Formula & Symmetry & System & Functional & Remark & Result \\
\hline
Pt & Fm-3m & neutral H interstitial, 27-atom cell & LDA & - & density of states N(E) averaged over approximately E$_F$ ± 0.4 eV 1.480 states/eV per atom \\
zirconium(III) nitride & I4/mmm, tetragonal & carbon on the nitrogen site, -0.75% equibiaxial strain parallel to (001), C doping level 6.25% & PBE & - & density of states N(E) averaged over approximately E$_F$ ± 0.4 eV 0.317 states/eV per atom \\
W$_4$S$_3$Te$_5$ & Pm, monoclinic & tantalum on the tungsten site (site 3 of 4), doped with 12.5% tantalum & r2SCAN+rVV10 & - & density of states N(E) averaged over approximately E$_F$ ± 0.4 eV 0.297 states/eV per atom \\
MoAlB MAB phase & Cmcm, orthorhombic & cadmium on the aluminum site, on 1 of 10 sublattice sites & PBEsol & - & density of states N(E) averaged over approximately E$_F$ ± 0.4 eV 0.225 states/eV per atom \\
elemental iron & Cmcm, orthorhombic & biaxially strained by +1.5% in the (10$\bar{1}$0) plane & MS2 & doubtful & density of states N(E) averaged over approximately E$_F$ ± 0.4 eV 1.350 states/eV per atom \\
Zr$_2$CN & P4/mmm, tetragonal & - & TPSS & - & density of states N(E) averaged over approximately E$_F$ ± 0.4 eV 0.259 states/eV per atom \\
barringerite (diiron phosphide) & - & neutral phosphorus vacancy (site 1 of 2), 27-site supercell & PBEsol & doubtful & density of states N(E) averaged over approximately E$_F$ ± 0.4 eV 0.914 states/eV per atom; degree of spin polarisation around E$_F$ -30.37 % \\
ScAgSn & P-62m & - & PBEsol & - & density of states N(E) averaged over approximately E$_F$ ± 0.4 eV 0.298 states/eV per atom \\
NbMoSSe$_3$ & P3m1, trigonal & indium on the molybdenum site (next to 6 Se), on 1 of 6 sublattice sites & r2SCAN+rVV10 & - & density of states N(E) averaged over approximately E$_F$ ± 0.4 eV 0.517 states/eV per atom \\
tantalum tungsten oxide (TaWO$_4$) & P$\bar{4}$2$_1$m, tetragonal & - & WC & - & density of states N(E) averaged over approximately E$_F$ ± 0.4 eV 0.378 states/eV per atom \\
Zr2AlN & P63/mmc & Ge substituting for Al, 25% Ge & PBE & - & density of states N(E) averaged over approximately E$_F$ ± 0.4 eV 0.397 states/eV per atom \\
LaRu2Si2 & I4/mmm & neutral Si-on-Ru antisite, 25-atom cell & PBEsol & - & density of states N(E) averaged over approximately E$_F$ ± 0.4 eV 0.555 states/eV per atom \\
hafnium titanium niobium nitride (Hf$_2$Ti$_2$NbN$_5$) & R3m, rhombohedral & - & r2SCAN+SOC & - & density of states N(E) averaged over approximately E$_F$ ± 0.4 eV 0.366 states/eV per atom \\
hcp cobalt metal & P6$_3$/mmc, hexagonal & platinum on a lattice site, doped with 6.25% platinum & optB88-vdW & - & density of states N(E) averaged over approximately E$_F$ ± 0.4 eV 1.001 states/eV per atom; degree of spin polarisation around E$_F$ -42.53 %; total magnetization of the cell 23.86 μB; maximum site-projected spin moment 1.591 μB \\
Cu$_2$NF & P$\bar{4}$m2, tetragonal & carbon on the nitrogen site, doped with 25% carbon & r2SCAN & - & density of states N(E) averaged over approximately E$_F$ ± 0.4 eV 0.314 states/eV per atom \\
Mo$_2$WAl intermetallic & Imm2, orthorhombic & - & WC & - & density of states N(E) averaged over approximately E$_F$ ± 0.4 eV 0.698 states/eV per atom \\
iron cobalt silicide (Fe$_3$Co$_3$Si$_2$) & R3m, rhombohedral & arsenic on the silicon site (next to 5 Co and 3 Fe), doped with 25% arsenic & PBE & doubtful & density of states N(E) averaged over approximately E$_F$ ± 0.4 eV 0.568 states/eV per atom; degree of spin polarisation around E$_F$ -21.60 % \\
L12 Pd$_3$Pt & - & - & PBE & doubtful & density of states N(E) averaged over approximately E$_F$ ± 0.4 eV 1.611 states/eV per atom \\
dipalladium silicide & Fm$\bar{3}$m, cubic & gold on the palladium site, on 1 of 16 sublattice sites & r2SCAN & doubtful: the average over energy may be far from the value at the Fermi level itself, and can even change the other way & density of states N(E) averaged over approximately E$_F$ ± 0.4 eV 0.458 states/eV per atom \\
silver indium tin antimonide (Ag$_9$InSnSb) & P4mm, tetragonal & neutral interstitial boron atom, 24-site supercell & LDA & - & density of states N(E) averaged over approximately E$_F$ ± 0.4 eV 0.290 states/eV per atom \\
Zr$_4$C$_3$N & R$\bar{3}$m, rhombohedral & neutral antisite nitrogen on the carbon sublattice (site 1 of 2), 32-site supercell & PBE & - & density of states N(E) averaged over approximately E$_F$ ± 0.4 eV 0.204 states/eV per atom \\
Sr3CdGe4Si & Cm & - & BLYP & - & density of states N(E) averaged over approximately E$_F$ ± 0.4 eV 0.239 states/eV per atom \\
C15 yttrium dialuminide & - & neutral aluminum vacancy, 48-site supercell & r2SCAN & doubtful: the average over energy may be far from the value at the Fermi level itself, and can even change the other way & density of states N(E) averaged over approximately E$_F$ ± 0.4 eV 0.504 states/eV per atom \\
A15 Mo$_3$Ge & Pm$\bar{3}$n, cubic & gallium on the germanium site, doped with 25% gallium & PBE & - & density of states N(E) averaged over approximately E$_F$ ± 0.4 eV 0.514 states/eV per atom \\
L12 lanthanum tristannide & - & - & AM05 & - & density of states N(E) averaged over approximately E$_F$ ± 0.4 eV 0.556 states/eV per atom \\
rock-salt hafnium(IV) carbide & Fm$\bar{3}$m, cubic & zirconium on the hafnium site, on 1 of 16 sublattice sites & PW91 & doubtful & density of states N(E) averaged over approximately E$_F$ ± 0.4 eV 0.140 states/eV per atom \\
SnPtSSe$_3$ & P3m1, trigonal & neutral antisite tin on the platinum sublattice, 24-site supercell & PBE+D3(BJ) & - & density of states N(E) averaged over approximately E$_F$ ± 0.4 eV 0.155 states/eV per atom \\
CoNi2Si6 & P-3m1 & As substituting for Si (next to 3 Co, 1 Ni and 6 Si), 1 in 24 & PBEsol & - & density of states N(E) averaged over approximately E$_F$ ± 0.4 eV 0.234 states/eV per atom \\
hafnium silicide (Hf$_5$Si$_3$) & P6$_3$/mcm, hexagonal & neutral silicon vacancy, 32-site supercell & PBE & - & density of states N(E) averaged over approximately E$_F$ ± 0.4 eV 0.605 states/eV per atom \\
D019 ZrNi3 & P63/mmc & neutral Zr vacancy, 24-atom cell & AM05 & - & density of states N(E) averaged over approximately E$_F$ ± 0.4 eV 1.163 states/eV per atom \\
PdAu & R-3m & Pt substituting for Au, under +1% of biaxial strain in the (0001) plane ({111} on the underlying cubic axes), 25% Pt & PBEsol & doubtful & density of states N(E) averaged over approximately E$_F$ ± 0.4 eV 0.940 states/eV per atom \\
gold nickel oxide (AuNiO$_2$) & P6$_3$/mmc, hexagonal & neutral interstitial lithium atom, 32-site supercell & PBEsol & - & density of states N(E) averaged over approximately E$_F$ ± 0.4 eV 0.517 states/eV per atom; degree of spin polarisation around E$_F$ 53.59 %; total magnetization of the cell 7.648 μB; maximum site-projected spin moment 0.894 μB \\